Crystal, System, Functional, Remark, Result
hydroxylated α-cristobalite SiO2(101) with 4.9 single silanols per nm², "reaction O-Si(SiCl3)Cl2* + H2O + H2O → O-Si(SiCl3)Cl(OH)* + HCl + H2O (co-reactant's ligand exchange; following O-H* + Si2Cl6 → O-Si(SiCl3)Cl2* + HCl; the grafted Si is bonded to one O of the surface; SiCl3 = trichlorosilyl), 1.63 nm² cell", RPBE//r2SCAN+rVV10, not checked against measurements, "E_coads of both molecules before reaction, negative = bound -0.54 eV; ΔE_rxn from the separated reactants to the separated products -0.03 eV; reaction energy ΔE, separated reactants → separated products, at the most favorable site found -0.14 eV; reaction energy ΔE, separated reactants → adsorbed products (before desorption) -0.09 eV; E_des (both gaseous products together) 0.07 eV"
(110) surface of silicon with every outermost atom terminated by a single hydrogen atom, "etch step (*Si)(*SiH)2SiF + HF(g) + NH3(g) → (*Si)(*SiH)SiF2 + *SiH2 + NH3(g) (HF breaking the Si-Si chain bond, with NH3 as the proton's relay), 1.25 nm² cell", r2SCAN+rVV10, not checked against measurements, total adsorption energy of the two co-adsorbed reactants (negative for exothermic adsorption) -0.99 eV; ΔE (separated reactants → separated products) -0.42 eV; energy of the adsorbed products relative to the separated reactants -0.78 eV; desorption energy E_des of the volatile product 0.36 eV